DFT results

At the hybrid DFT (HSE06) level, a Si self-interstitial (Si(i)) in 3C-CSi (F-43m, cubic) (3C polytype, charge +2, spin 1, about C3v symmetry, nucleus: C with 4 Si at 1.87 to 1.91 Å, 4.73 Å from the atom with the most spin, mean of 3 alike) (remark: the ground state is unsure; the cell is far too small for this state) shows an isotropic ¹³C hyperfine coupling constant of 10.2 MHz, a dipolar ¹³C hyperfine coupling constant T (A∥ = a_iso + 2T) of 0.04 MHz, a ∫(ρ↑ − ρ↓) dV over the atom's Voronoi cell of 0.006 electrons, a spin-up minus spin-down s occupation in the atom's PAW sphere of 0.003 electrons and a spin-up minus spin-down p occupation in the atom's PAW sphere of -0.002 electrons. At the r2SCAN on HSE06 geometries level, the vacancy–Sn complex (V(C)–Sn(C)) in diamond (C) (charge -1, spin 1/2, about C2h symmetry, nucleus: C with 4 C at 1.52 to 1.55 Å, 2.4 Å from the atom with the most spin, mean of 4 alike) (remark: in a test radical the isotropic part was over 25% off the all-electron value) shows an isotropic ¹³C hyperfine coupling constant of 9.96 MHz and a dipolar ¹³C hyperfine coupling constant T (A∥ = a_iso + 2T) of 1.90 MHz.